{"formula": "ScHfCu", "sg": "I4mm", "xc": "vdW-DF3-opt2", "electronic density of states near the Fermi level (within about 0.4 eV) [states/eV per atom]": 1.164}
{"formula": "SrCaPdNiAs4", "sg": "P1", "xc": "vdW-DF3-opt2", "electronic density of states near the Fermi level (within about 0.4 eV) [states/eV per atom]": 0.385}
{"formula": "La₂Ni₂Ga", "sg": "Cmmm", "xc": "r2SCAN", "electronic density of states near the Fermi level (within about 0.4 eV) [states/eV per atom]": 0.726}
{"formula": "WRu₃Si₂", "sg": "P4/mmm", "case": "neutral Ru monovacancy (13-fold site), 24 atoms/cell", "xc": "BLYP", "electronic density of states near the Fermi level (within about 0.4 eV) [states/eV per atom]": 0.465}
{"formula": "Mg₁₄NiSn", "sg": "P6̄m2", "case": "neutral Mg monovacancy (next to 10 Mg and 2 Sn), 32 atoms/cell", "xc": "HSE06", "electronic density of states near the Fermi level (within about 0.4 eV) [states/eV per atom]": 0.326}
{"formula": "PtAg3", "sg": "Pm-3m", "xc": "WC", "electronic density of states near the Fermi level (within about 0.4 eV) [states/eV per atom]": 0.361}
{"formula": "H-phase Ti₂AlN", "case": "Al-site Ta, 1 of 8 replaced", "xc": "AM05", "electronic density of states near the Fermi level (within about 0.4 eV) [states/eV per atom]": 0.532}
{"formula": "IrRh3", "sg": "Pm-3m", "case": "Co substituting for Rh, 1 in 24", "xc": "HISS", "electronic density of states near the Fermi level (within about 0.4 eV) [states/eV per atom]": 0.690, "spin polarization around the Fermi energy [%]": 3.15, "net spin magnetization integrated over the cell [μ_B]": 0.589, "maximum spin magnetic moment on a single atom [μ_B]": 2.526}
{"formula": "LaIrZn", "sg": "Pnma", "case": "neutral Zn vacancy, 24-atom cell", "xc": "PBEsol", "electronic density of states near the Fermi level (within about 0.4 eV) [states/eV per atom]": 0.487}
{"formula": "Pd₇Cu₄In", "sg": "P1̄", "xc": "r²SCAN+SOC", "electronic density of states near the Fermi level (within about 0.4 eV) [states/eV per atom]": 0.523}
{"formula": "InAuNiSn", "sg": "P3m1", "xc": "r2SCAN", "electronic density of states near the Fermi level (within about 0.4 eV) [states/eV per atom]": 0.437}
{"formula": "Pd₅Ag₂", "sg": "C2/c", "xc": "vdW-DF3-opt1", "electronic density of states near the Fermi level (within about 0.4 eV) [states/eV per atom]": 1.355}